Calculated properties

r2SCAN run on Ta at the Σ3 (112)[1-10] symmetric tilt grain boundary in fcc Rh, substituting for Rh 0.5 Å from the boundary plane, one solute atom per 0.71 nm² (remark: this method missed its lab check) finished: E_seg relative to a substitutional site in bulk Rh (negative if bound) = 0.20 eV
r2SCAN run on an N vacancy near the interface of Si3N4 on Si(001), 0.2 Å into the amorphous Si3N4 from interface 2, at a site bonded to 3 Si (remark: one site in one model; one charge is only metastable; a nearby site is lower; a lower state of another sort isn't counted; the same calculation in HSE06 missed its lab check) finished: trap energy E_T − E_V for the +3/+1 transition, referenced to the Si valence band = -0.22 eV, trap energy E_T − E_V for the +2/+1 transition, referenced to the Si valence band = -0.27 eV
r2SCAN+rVV10 run on polar orthorhombic ZrO₂ (space group 29) with a cation-site C fraction of 3.12%, σ = 0, Zr₃₁CO₆₄ SQS (one configuration), monodomain, direction 1 = longest axis, direction 3 = +P defined from the fluorite structure (remark: not checked against measurements) finished: d33 = -1.7 pm/V, d31 = -2.4 pm/V, d32 = -3.0 pm/V, d15 = -2.8 pm/V, d24 = 7.6 pm/V, effective thin-film piezoelectric constant d33,f, clamped in plane, along c = -3.43 pm/V
HSE06 + transition-state theory with a kT/h prefactor run on near-interface N-Ga3 dangling bond for Al₂O₃ on GaN(0001), 1.1 Å into the GaN from interface 2, the N face, (000-1), of GaN against Al2O3, total charge 0, reaction: N-H + H′2 → N-H′ + HH′ (remark: one path at one site in one model; not checked against measurements) finished: decadic logarithm of the forward rate constant in 1/s, corrected for zero-point energy, at 125 °C = -9.8, decadic logarithm of the forward rate constant in 1/s, corrected for zero-point energy, at 400 °C = -0.3, log10 of the ZPE-corrected reverse rate constant in s⁻¹ at 125 °C = -9.8, log10 of the ZPE-corrected reverse rate constant in s⁻¹ at 400 °C = -0.3
B2GP-PLYP-D3(BJ)//ωB97X-D3(BJ) run on F⁻ production by DEA to gas-phase TaF₅(NH₃) with TaF₄(NH₃) as the neutral fragment (remark: not checked against measurements) finished: thermochemical onset at 0 K = 3.01 eV
transition-state theory on r2SCAN+rVV10 run on OSG (SiCOH) with a Si-CH₂-Si to Si-O-Si ratio of 1:3 (Si₃₂C₁₆O₄₈H₃₂ cell), reaction Si-C + NH3 → Si-NH2 + H-C of one molecule with one Si-C bond, scission of a representative 1.85 Å bond, with 2 O and 2 C around the attacked silicon and 2 H and 2 Si around the leaving carbon, whose other bonds lie 110°, 110° and 111° from it (remark: not checked against measurements; the glass is a bond-switching model; no tunnelling or back reaction) finished: log10 of the attempt frequency in s⁻¹ at 900 °C, including the zero-point energy factor = 10.6
LAK on r2SCAN geometries run on melt-quenched amorphous InGaZnO₄ (quench rate 3 K/ps), In atom (neighbours O at 2.15, 2.20, 2.27, 2.28, 2.32 and 2.42 Å; nearest metal Zn at 3.16 Å; 2.58 Å from the defect) at an O vacancy (charge +1; the missing O was bonded to 3 In and 1 Zn; nearest metals In at 2.1 Å, Zn at 2.2 Å, In at 2.6 Å, In at 3.1 Å and In at 3.3 Å) (remark: a learned potential made the glass; it may ionize in a larger cell; this form is never the stable one in HSE06) finished: s contribution to the local spin moment in the PAW sphere = 0.017 electrons, spin-up minus spin-down p occupancy of the atom's PAW sphere = 0.004 electrons, d-projected spin population within the atomic PAW sphere = 0.001 electrons
r2SCAN with HSE06 band edges run on zinc-blende GaAs, carbon in an interstitial position (remark: a lower state may be missing; spin-orbit coupling matters here, and is left out) finished: donor level (+1/0) above E_v = 0.44 eV, donor level (+1/0) below E_c = 0.92 eV, acceptor level (0/−1) above E_v = 1.02 eV, acceptor level (0/−1) below E_c = 0.34 eV
r2SCAN on HSE06 geometries run on diamond cubic Si in Fd-3m, complex of carbon in an interstitial position and a substitutional tin atom, charge -1, spin 1/2, about Cs symmetry, nucleus: Si with 1 C at 1.79 Å, 2 Si at 2.31 Å and 1 Sn at 2.62 Å, 2.67 Å from the atom with the most spin (remark: probably depends on the cell's size; the isotropic part lacks core polarization) finished: isotropic hyperfine interaction with the ²⁹Si nucleus = -47.0 MHz, silicon-29 dipolar hyperfine coupling constant (A∥ − A_iso)/2 = -1.57 MHz
r2SCAN+rVV10 run on (Ca, Hf)-codoped w-GaN with Ca on 16.7% and Hf on 16.7% of cation sites, (0001) thin film under -2% biaxial strain, one quasirandom Ga₃₂Ca₈Hf₈N₄₈ supercell (remark: not checked against measurements) finished: basal-plane static dielectric constant at fixed strain = 10.75, static dielectric constant along c at fixed strain = 12.51
ωB97X-D3(BJ) run on gas-phase reaction HfI4 + Si(OCH3)(OSiH3)3 → Hf(OSi(OSiH3)3)I3 + CH3I, second reactant: a molecular model of a methoxy group; surface modeled: silica (remark: another of the model's groups binds in the highest saddle, which may lie too low) finished: Δ‡S at 298 K and 1 bar (singlet PES, referenced to separated reactants) = -230.0 J/(mol K), zero-point vibrational energy contribution to the enthalpy of activation from separated reactants along the singlet path = -2.7 kJ/mol
r2SCAN ΔSCF on r2SCAN+rVV10 geometries run on clean Mo(110), C atom (bonded to O and Mo; one of 3 alike) of intact adsorbed Mo(CO)6, adsorbed at an areal density of 0.89/nm² (remark: not checked against measurements; partly dissociated, with a bond stretched by over 18%) finished: C 1s core-level shift (work function of the adsorbate-free surface added) with respect to C bound to O and Mo in gaseous molybdenum hexacarbonyl = -2.73 eV, initial-state part of the C 1s shift (relative to C bonded to O and Mo in gaseous hexacarbonylmolybdenum, after adding the adsorbate-free surface's work function) = -0.20 eV, final-state (screening) part of the C 1s shift (relative to C bonded to O and Mo in gaseous hexacarbonylmolybdenum, after adding the adsorbate-free surface's work function) = -2.53 eV